We ran HSEsol on NiAs-type VS and found that its density of states N(E) averaged over approximately E_F ± 0.2 eV is 0.556 states/eV per atom and its average Fermi velocity is 4.548 10⁵ m/s.

We ran DFT (PBEsol) on D03 AlFe3 and found that its density of states N(E) averaged over approximately E_F ± 0.2 eV is 0.889 states/eV per atom, its average Fermi velocity is 2.393 10⁵ m/s, its spin polarization around the Fermi energy is -36.13 %, its largest on-site spin moment is 2.307 μ_B, its magnetocrystalline anisotropy energy (positive for an easy axis) is 0.000 meV per atom and its MAE per unit volume (positive for easy-axis anisotropy) is 0.000 MJ/m³. Measurements on it find an ordered moment of 1.46 μB (for Fe, Fe II site, average) and a magnetic anisotropy constant of -0.019 MJ/m³ (AlFe3-type ordered, 80 K, K1, annealed, ordered).